Calculated properties

Formula & Symmetry & System & Method & Remark & Average Fermi velocity [10⁵ m/s] \\
\hline
ScRh & Pm-3m & on the lattice of YRh & r2SCAN & doubtful & 4.636 \\